DFT results

Formula, Symmetry, Theory, G [GPa], E [GPa], ν, Mass per unit volume [g cm⁻³], B [GPa], Universal anisotropy index A^U
trizinc tellurate (Zn3TeO6), C2/c, r²SCAN, 54.7, 145, 0.32, 6.15, 134, 0.37